compound, space group, system, experimental value, functional, remark, result
ZrHf3S7Se, Pm, "neutral S-site vacancy (V_S) (site 4 of 7), 24 atoms per supercell", -, r2SCAN+rVV10, "doubtful: the moment doesn't fit the electron count, so bands are partly filled on this k-mesh", calculated width of the largest electronic gap close to E_F 0.267 eV; calculated gap between the highest occupied and lowest unoccupied levels 0.000 eV
GeS2, I-42d, "Ir dopant on a Ge site (Ir_Ge), x_Ir = 10%", -, r2SCAN+D3(BJ)-ATM, -, total spin magnetic moment of the cell 1 μB; largest local magnetic moment (spin contribution) 0.405 μB
IrWNb6, Amm2, "Sn dopant on a Nb site (Sn_Nb) (site 2 of 4), x_Sn = 4.17%", -, rev-vdW-DF2, -, electronic density of states near the Fermi level (within about 0.4 eV) 0.689 states/eV per atom
Na6S2O9, I4/mmm, "neutral S-site vacancy (V_S), 34 atoms per supercell", -, LDA, -, total spin magnetic moment of the cell 6 μB; largest local magnetic moment (spin contribution) 1.405 μB
ordered Ta1.5Nb0.5Mn(110) surface, P4/mmm, film thickness 8.7 Å, -, r²SCAN, -, surface energy per unit area 2.86 J/m²
Hf5S8, R-3m, "Br dopant on a S site (Br_S) (3-fold site), 1 of 16 replaced", -, MS-PBEl, -, electronic density of states near the Fermi level (within about 0.4 eV) 0.328 states/eV per atom
VNbCSn, P-6m2, "(11-20) surface, 6.3 Å film", -, HSE12, -, calculated bandgap 0.00 eV
Ti5MgN6, C2/m, "W dopant on a Ti site (W_Ti) (site 3 of 3), 1 of 15 replaced", -, vdW-DF3-opt2, -, electronic density of states near the Fermi level (within about 0.4 eV) 0.316 states/eV per atom
ScY2Ge2(100) surface, P4/mbm, film thickness 7.3 Å, -, r²SCAN, -, work function 3.08 eV
Hg2As3Br(110) surface, C2/c, film thickness 12.1 Å, -, LDA, -, electron affinity 4.92 eV
Bi2ScSbSe6, Cm, -, -, r2SCAN+D3(BJ), -, ΔH_f -0.77 eV/atom
Ga4InAs2Sb3, R3m, -, -, r²SCAN, -, volume 27.5 Å³ per atom
Ni8Pt2Fe(100) surface, C2/m, film thickness 6.2 Å, -, r²SCAN, -, electronic density of states near the Fermi level (within about 0.2 eV) 0.764 states/eV per atom; spin polarisation in the vicinity of the Fermi level -57.28 %; largest local magnetic moment (spin contribution) 3.183 μB
Pt3TiS3Te4Se, Cm, -, -, rev-vdW-DF2, -, volume 22.8 Å³ per atom
Ca3Y3AsP2S3, Cm, -, -, r²SCAN, -, bulk modulus K 69 GPa
V2Nb3C2N3, P3m1, "neutral vanadium-site vacancy (v_V) (next to 3 C and 3 N), 40 atoms per supercell", -, r²SCAN, -, electronic density of states near the Fermi level (within about 0.4 eV) 0.411 states/eV per atom
Pd2NiGe4, R-3m, "(11-20) surface, 7.7 Å film", -, HSE12s, -, electronic density of states near the Fermi level (within about 0.2 eV) 0.310 states/eV per atom
CdSiP2 chalcopyrite, -, "Gd dopant on a Cd site (Gd_Cd), 1 of 8 replaced", "undoped CdSiP2 (chalcopyrite, I-42d): band gap = 2.2 eV (0 K)", HSE, -, calculated width of the largest electronic gap close to E_F 1.729 eV; calculated gap between the highest occupied and lowest unoccupied levels 0.000 eV
GaCoB2O6, R-3, "neutral O-site vacancy (V_O), 40 atoms per supercell", -, HSE, doubtful, calculated width of the largest electronic gap close to E_F 1.129 eV
AlLaGe, P63/mmc, "Zr dopant on a La site (Zr_La) (site 1 of 2), 1 of 12 replaced", -, r2SCAN+SOC, -, electronic density of states near the Fermi level (within about 0.4 eV) 0.393 states/eV per atom
CdBr2, R-3m, "isolated sheet, 4-layer slab", -, MVS, doubtful, hole conductivity effective mass (directional harmonic mean) 2.599 m₀
TaVFe4, F-43m, "Ni substituting for Fe, 1 in 16", -, GGA-PBEsol, doubtful, ΔE_sub 0.04 eV
AgAu, P-6m2, -, "Ag0.5Au0.5 (alloy, Fm-3m): formation enthalpy = -0.95 kcal/mol (solid solution)", GGA-PBEsol, -, ΔH_f -0.04 eV/atom
ZrRhAs, F-43m, -, -, GAM, -, bulk modulus K 129 GPa
TlCs2Cl5, I4mm, -, -, SOGGA, -, hole conductivity effective mass (directional harmonic mean) 2.507 m₀
Co2MnSe6, C2/m, -, -, rVV10, -, lowest Γ-point phonon frequency excluding acoustic modes (imaginary reported as negative) 49.94 cm⁻¹
TlHF2(100) surface, I4/mcm, film thickness 5.9 Å, -, r²SCAN, -, calculated lowest direct bandgap 4.287 eV
CsAgCl3, I4/mmm, "K substituting for Cs, 1 in 6", -, r²SCAN, -, electronic density of states near the Fermi level (within about 0.4 eV) 0.221 states/eV per atom
Ir2Sc4Si(10-11) surface, R-3m, film thickness 15.4 Å, -, vdW-DF-cx, doubtful: it includes the strain energy of another functional's geometry, surface energy per unit area 2.03 J/m²
Sc4Y3N7, Imm2, -, -, DD-PBE0, -, calculated width of the largest electronic gap close to E_F 0.640 eV; calculated gap between the highest occupied and lowest unoccupied levels 0.640 eV
Bi2CdBa2, Cmc21, "neutral Cd-site vacancy (V_Cd), relative to the pure elements, supercell of 30 atoms", -, HSE, doubtful: it includes the strain energy of another functional's geometry, defect formation enthalpy ΔH_f 2.06 eV
NiV2Se4, -, "(010) film, about 8 Å thick, with S for the outermost Se", -, GGA-PBEsol, -, work function 5.03 eV